Compound & Symmetry & System & Functional & Remark & Result \\
\hline
tantalum & #229 & vacancy-mediated jump of one Pd solute atom into an adjacent vacant Ta site, 2.86 Å hop along (0.5, 0.5, 0.5) in fractional coordinates & r²SCAN + a wind-force scattering model & this method missed its lab check; its sign is often wrong in transition metals & electron-wind coefficient K = Z*$_{wind}$ ρ for current along the jump (negative for a push along the electron flow) 41 uOhm cm \\
clean C54-TiSi$_{2}$(001) & - & HfCl4 adsorbed on a full inhibitor layer of acetylacetone (enol) (bound by Hacac → C5H7O2* + H*; 2.6 per nm²), less one molecule per cell,, lateral cell area: 1.57 nm² & transition-state theory on rev-vdW-DF2//r²SCAN+rVV10 & not checked against measurements; the slab has a lower form; with estimated vibrations & activation energy of non-dissociative desorption at 250 °C (Arrhenius) 2.68 eV; log10 k$_{des}$ (k$_{des}$ in s⁻¹) for desorption of the intact molecule at 150 °C -14.4; log10 k$_{des}$ (k$_{des}$ in s⁻¹) for desorption of the intact molecule at 250 °C -8.2; log10 k$_{des}$ (k$_{des}$ in s⁻¹) for desorption of the intact molecule at 350 °C -4.1 \\
Cu (111), bare & - & MoO2Cl2 adsorbed on a full inhibitor layer of pyridine (bound by pyridine → C5H4N* + ½ H2; 4.7 per nm²), lateral cell area: 1.48 nm² & transition-state theory on r²SCAN+rVV10 & not checked against measurements; the adsorbed precursor is ionized, so this holds only at about one per cell; with estimated vibrations & activation energy of non-dissociative desorption at 400 °C (Arrhenius) 1.10 eV; log10 A (s⁻¹), molecular desorption, 400 °C 16.4; log10 k$_{des}$ (k$_{des}$ in s⁻¹) for desorption of the intact molecule at 250 °C 5.8; log10 k$_{des}$ (k$_{des}$ in s⁻¹) for desorption of the intact molecule at 400 °C 8.2; log10 k$_{des}$ (k$_{des}$ in s⁻¹) for desorption of the intact molecule at 550 °C 9.7 \\
amorphous Ga-Zn mixed oxide with a molar Ga-to-Zn ratio of 1:1 & - & O atom (neighbours Ga at 1.84 Å (which has 4 O), Ga at 1.86 Å (4 O), Ga at 1.94 Å (3 O); 3.18 Å from the defect) at an O vacancy (charge 0; the missing O was bonded to 2 Ga and 1 Zn; nearest metals Zn at 1.6 Å, Ga at 1.6 Å, Ga at 2.7 Å, Zn at 3.7 Å and Ga at 3.7 Å) & HSE06 on r²SCAN geometries & such values missed their lab check; a learned potential made the glass & ¹⁷O quadrupolar coupling constant C_Q 5.31 MHz; electric field gradient asymmetry parameter 0.34 \\
amorphous In-Ga mixed oxide with a molar In-to-Ga ratio of 1:5 & - & O atom (bonded to 3 Ga; 3.04 Å from the defect) at an O vacancy holding two H (charge +2; as one H on metal and a hydroxyl; the missing O was bonded to 3 Ga; nearest metals Ga at 2.0 Å, Ga at 2.2 Å, Ga at 2.6 Å, Ga at 3.2 Å and Ga at 3.4 Å) & r2SCAN & not checked against measurements; a learned potential made the glass; without the cell's charged background, about 0.2 eV higher per unit of positive charge; with the core hole its sign may differ & O 1s XPS binding energy shift (initial-state approximation) referenced to the mean of all O sites in the defect-free film 0.21 eV; initial-state contribution to the O 1s binding energy shift, referenced to the same atom with no defect present 0.34 eV \\
Mo (110), bare & - & reaction MoCl5 → MoCl4* + Cl* at a full inhibitor layer of methanesulfonic acid (bound by MeSO3H → CH3SO3* + ½ H2; 5.9 per nm²), less one molecule per cell,, lateral cell area: 1.54 nm² & r²SCAN+rVV10 & not checked against measurements; a higher saddle may lie on the way; an unconfirmed saddle; the adsorbed precursor is ionized, so this holds only at about one per cell; the reference layer relaxed to a lower form & activation barrier from the adsorbed state 2.11 eV \\
silicon carbide & #186 & one Zr atom replacing one Si atom at the (5,3)-type triple Shockley SF on (0001), polytype 4H, Zhdanov numbers along the outward normal of the Si face, net charge 0 & r²SCAN (VASP) & - & Bader charge on Zr at the site closest to the fault plane 2.0 e; closest zirconium–carbon contact at the position nearest the plane of the fault 2.104 angstrom; off-center displacement of Zr at the site closest to the fault plane 0.01 angstrom; net atomic charge of Zr from Bader analysis, far from the fault 2.0 e; distance from Zr to its nearest C neighbor in the bulk-like region far from the fault 2.108 angstrom; off-site shift Δr(Zr) at a site remote from the fault 0.07 angstrom \\
amorphous TiO$_{2}$ with 4.1 OH/nm² & - & bis(ethylcyclopentadienyl)ruthenium adsorbed on a full inhibitor layer of trimethoxy(propyl)silane (bound by Si(nPr)(OMe)3 + H* → SiC5H13O2* + CH4O; 2.0 per nm²), less one molecule per cell,, lateral cell area: 1.46 nm² & r²SCAN+rVV10 & not checked against measurements; one patch of a glass that a learned potential made & adsorption energy of the intact molecule, negative when bound -0.94 eV \\
beta-silicon nitride & #176 & germanium substituting for silicon, neutral, defect concentration 1 × 10²⁰ cm⁻³ & PBEsol (partly with r²SCAN force constants) + T-matrix and Boltzmann transport & the same calculation in r2SCAN missed its lab check; this method makes the pure crystal's conductivity far too high & mean rate of pure mass-difference scattering of phonons by defects at 2 THz 0.46 ns⁻¹; mean rate of pure mass-difference scattering of phonons by defects at 3 THz 3.4 ns⁻¹; mean rate of pure mass-difference scattering of phonons by defects at 4 THz 10 ns⁻¹; mean rate of pure mass-difference scattering of phonons by defects at 6 THz 87 ns⁻¹; mean rate of pure mass-difference scattering of phonons by defects at 8 THz 63 ns⁻¹; mean rate of pure mass-difference scattering of phonons by defects at 12 THz 48 ns⁻¹ \\
two-atom system of uncharged F and In in free space & - & pair energy minus the sum of the isolated-atom energies, lowest state found & scalar-relativistic LDA & not checked against measurements & interaction energy ΔE$_{int}$ at 0.2 Å 8180.1 eV; interaction energy ΔE$_{int}$ at 0.25 Å 5035.6 eV; interaction energy ΔE$_{int}$ at 0.3 Å 3295.4 eV; interaction energy ΔE$_{int}$ at 0.35 Å 2280.4 eV; interaction energy ΔE$_{int}$ at 0.4 Å 1641.7 eV; interaction energy ΔE$_{int}$ at 0.45 Å 1197.5 eV \\
isolated slab with 8 metal-atom layers built from bulk ferroelectric Pca21 Hf$_{0.5}$Zr$_{0.5}$O$_{2}$ in the (101) orientation & - & polar axis along c, alternating Hf and Zr planes, clean surfaces & r²SCAN+rVV10 & not checked against measurements & mean bond length of oxygen with 2 cation neighbours on the negatively polarised face 1.99 angstrom; average Bader charge of O bonded to 2 cations at the negative polar face -1.24 e; mean bond length of oxygen with 3 cation neighbours on the negatively polarised face 2.14 angstrom; average Bader charge of O bonded to 3 cations at the negative polar face -1.31 e \\
second transition state in the aqueous cleavage of the Si-N bond of Si(NHSiH3)3-NH2 (a cluster model of silicon nitride) by HF2⁻ with NH4⁺ & - & 3 further explicit waters, etchant at 1 mol/L, its parts already together, associative path; at this point: Si-N breaks & ωB97M-V/SMD//B3LYP-D4 & - & Si–N(leaving group) Wiberg bond index 0.11; IAO partial charge of the central Si 1.80 e; partial charge on the leaving nitrogen from intrinsic atomic orbital analysis -0.85 e \\
the reaction CHOH* → COH* + H* on W(110) & - & - & harmonic transition-state theory on optB88-vdW//rev-vdW-DF2 & the same calculation in rev-vdW-DF2 missed its lab check on barriers & log10(k$_{f}$/s⁻¹) at 200 °C 11.1; log10(k$_{f}$/s⁻¹) at 300 °C 11.5; log10(k$_{f}$/s⁻¹) at 400 °C 11.7; base-10 logarithm of the per-site reverse rate constant in s⁻¹ at 300 °C and unit coverages 3.2 \\
ring-opening step cyclo[CCCCH(O)CH]* -> CCHCH(O)CC* on the Ru(10$\bar{1}$5) surface & - & - & RPBE//rev-vdW-DF2 & - & activation barrier relative to the adsorbed reactant 0.77 eV \\
gas-phase ion-pair formation e⁻ + Ni(CO)2(NCMe) → Ni(CO)(NCMe)⁻ + CO⁺ + e⁻ & - & NCMe: acetonitrile & PBE0-D3(BJ)//ωB97X-D3(BJ) & not checked against measurements; the double hybrid and the other functionals disagree & thermodynamic energy threshold E$_{thr}$ at 0 K 14.89 eV \\
β-gallium oxide & #12 & manganese interstitial defect & r²SCAN with HSE06 band edges & a lower state may be missing; a further charge may be stable & most positive stable charge state 4 e; minimum stable charge q$_{min}$ 0.00 e \\
monoclinic (P21/c) Hf0.5Zr0.5O2 with La on 3.12% of the cation sites and Ta on 3.12% of the cation sites & - & stress-free, one quasi-random Hf15Zr15LaTaO64 cell & HSE06 & - & average low-frequency dielectric constant at constant strain 18.9; lowest principal static dielectric constant at constant strain 15.8; intermediate principal value of the clamped static dielectric tensor 19.4; ε$_{max}$^S (static, largest principal value) 21.4 \\
perovskite SrTiO$_{3}$ with 1 Zn and 2 Nb both substituting for Ti per 8 formula units & - & lowest-energy config. found, stress = 0, SG P1, pseudocubic a ≤ b ≤ c, single domain, 0 K, const. strain & PBEsol & the same calculation in r2SCAN+rVV10 missed its lab check; a very soft mode makes the permittivity uncertain along one axis; functionals give different space groups; the cell is polar, so this may be a frozen ferroelectric's response; omits the quantum motion that keeps real SrTiO3 non-polar & isotropic average of the static dielectric tensor 260; static relative permittivity along the a axis 377; total (electronic + ionic) dielectric constant along b 300; static permittivity ε$_{c}$ 102 \\
anion dissociation (SnH$_{2}$I⁻ → SnHI + H⁻, gas phase) & - & - & ωB97M-V//ωB97X-D3(BJ) & not checked against measurements & energy of dissociation at 0 K 3.56 eV \\
Ge-terminated Si(001)-(2×1), clean apart from the reaction site, with Ge as the top atomic layer & - & reaction SiCl3* → SiCl2* + Cl* (decomposition of an adsorbed fragment; the group's Cl moves to a surface Ge atom that is two bonds from its site, and its Si atom bonds to a surface Ge atom that is two bonds from its site) at the two atoms of one dimer (Ge-SiCl3 and Ge-Cl), 2.36 nm² slab cell & RPBE//r²SCAN+rVV10 & not checked against measurements & reaction energy into the product at the optimal site identified 0.16 eV \\
gas-phase reaction SiCl(CH3)3 + Si(NH2)(OSiH3)3 → Si(CH3)3(NH2) + SiCl(OSiH3)3 & - & second reactant: a molecular model of an amino group on oxide; surface modeled: silicon oxynitride & PBE0-D3(BJ)//ωB97X-D3(BJ) & not checked against measurements & TS enthalpy at 298 K relative to separated reactants (singlet pathway, step 2 of 2) 32.2 kJ/mol \\
amorphous SiO$_{2}$ slab bearing 4.1 surface Si-CH$_{3}$ groups per nm² & - & reaction HfCl4 → HfCl3* + Cl*, lateral cell area: 1.45 nm² & ωB97M-V//r²SCAN+rVV10 & r2SCAN+rVV10 missed its lab check on barriers; an unconfirmed saddle; may include the release of crowding strain; one patch of a glass that a learned potential made; the slab may have a lower form & activation barrier from the adsorbed state 1.96 eV; TS energy relative to separated reactants 0.89 eV \\
NH$_{3}$ on a Si(100)-(2×1) slab whose dimers each hold one NH$_{2}$ and one H, with all NH$_{2}$ on the same side of the row & - & molecularly adsorbed at 0.85 per nm² & HSE06-D3//r²SCAN+rVV10 & not checked against measurements & adsorbate binding energy E$_{b}$ (more negative = stronger binding) -0.43 eV \\
wurtzite Al0.75Sc0.25N with B on 4.17% of the cation sites & - & stress-free, one quasi-random Al34Sc12B2N48 cell & LDA & - & static dielectric constant in the c-plane, strain-clamped 9.71; κ$_{33}$ (static, fixed strain) 13.10 \\